compound	system	theory	remark	mean length of the Si-Ru bonds to the surface [Å]	mean length of the C-Ru bonds to the surface [Å]	mean length of the Cl-Ru bonds to the surface [Å]	mean Bader charge of a molecule's largest adsorbed fragment [e]	change in the cell's dipole moment from the uninhibited surface (positive if its positive end points outward) [e Å]
clean (0001) facet of Ru	full inhibitor layer of chlorotrimethylsilane (bound by SiMe3Cl → SiC3H8Cl* + ½ H2), 2.5 molecules per nm² in a 1.57 nm² surface cell	r²SCAN+rVV10	a molecule has in effect broken	2.34	2.23	2.55	-0.40	1.33